An O atom (bonded to 1 In and 2 Ga; to 1 In, 2 Ga and 1 Zn without the defect; 3.65 Å from the defect) at an O vacancy (charge +2; the missing O was bonded to 1 In and 3 Zn; nearest metals Zn at 2.2 Å, In at 2.2 Å, Zn at 2.4 Å, Zn at 2.5 Å and Zn at 3.3 Å) in amorphous InGaZnO$_4$ (a-InGaZnO$_4$) was studied in r2SCAN (remark: such values missed their lab check; a learned potential made the glass), where its ¹⁷O quadrupolar coupling constant C_Q equals 4.86 MHz and its η (EFG) equals 0.47.